First-principles data

At the HSE level, orthorhombic Ta<sub>2</sub>O<sub>5</sub> in Pnma (on the lattice of V2O5) shows a calculated E<sub>gap</sub> of 4.78 eV. Measurements on unstrained Ta2O5 (phase not stated) find a band gap of 3.9 eV.
According to r²SCAN, tetragonal Cr<sub>4</sub>Al<sub>3</sub> in I4/mmm (remark: doubtful) has a density of electronic states g(E) within roughly 0.2 eV on either side of the Fermi level of 0.230 states/eV per atom, a spin polarization P close to the Fermi level of 73.09 % and a maximum local spin moment of 2.561 Bohr magnetons.
At the GGA-PBEsol level, orthorhombic Rh<sub>5</sub>Al<sub>3</sub> in Cmmm shows a density of electronic states g(E) within roughly 0.2 eV on either side of the Fermi level of 0.637 states/eV per atom, a shear modulus (VRH average) of 85.67 GPa, a Young's modulus E in the Hill approximation of 227.8 GPa, a Poisson's ratio ν<sub>H</sub> in the Hill approximation of 0.330, a longitudinal sound speed in the polycrystalline material of 6.049 km/s and a v<sub>t</sub> (polycrystal) of 3.048 km/s.
At the PET-OMAD-S (machine-learned potential) level, tetragonal Hg<sub>2</sub>GeTe<sub>4</sub> in I-42m shows a K<sub>0</sub> of 22 GPa.
According to PBEsol+DMFT, Nb2FeIr in P4/mmm (on the lattice of Hf2FeIr) has a calculated E<sub>gap</sub> of 0.00 eV.
According to HSE, RuPt4NiSi4 in Amm2 (+0.5% uniaxial strain along [100]) has a density of electronic states g(E) within roughly 0.2 eV on either side of the Fermi level of 0.345 states/eV per atom.
At the mBEEF level, monoclinic W<sub>2</sub>VS<sub>3</sub>Se<sub>3</sub> in Cm (+3% biaxial strain in the (100) plane, other dimensions held) shows a density of electronic states g(E) within roughly 0.2 eV on either side of the Fermi level of 0.343 states/eV per atom.
According to PBEsol+DMFT, tetragonal MnCo<sub>2</sub>InN in P4/mmm (-0.8% uniaxial strain along [001]) has a largest persistent d-electron local moment in the paramagnet of 2.605 Bohr magnetons and a largest instantaneous d-electron local moment of 2.994 Bohr magnetons.
At the r2SCAN+rVV10 level, Ni3In in P63/mmc shows a total magnetic moment per atom of 0.21 Bohr magnetons per atom.
According to r²SCAN, TiAl5TaRe2 in Cm has an average distance from the Re site to its 8 nearest neighbors of 2.673 Å.
According to DD-r2SCANH, rhombohedral As<sub>2</sub>S<sub>2</sub>Te in R3m has a calculated E<sub>gap</sub> of 1.05 eV.
At the LAK level, rhombohedral TiVCN in R3m (remark: doubtful: it includes the strain energy of another functional's geometry) shows a ΔE<sub>f</sub> of -1.11 eV per atom.
At the HSE level, Lu2NbVO8 in I-4m2 shows a volume of 13.5 Å3/atom.
According to HSE, monoclinic PtI<sub>2</sub>Br in C2/c (+2% biaxial strain in the (001) plane) has a calculated E<sub>gap</sub> of 1.08 eV.
At the SevenNet-l3i5 (machine-learned potential) level, trigonal ScGaSi<sub>2</sub> in P-3m1 shows a softest optical mode frequency at q = 0 (negative if unstable) of 54.52 cm^-1.
At the HSE level, monoclinic Ca<sub>4</sub>Hf<sub>3</sub>TiO<sub>11</sub> in Pm (on the lattice of Sr4Hf3TiO11) shows a calculated E<sub>gap</sub> of 1.00 eV.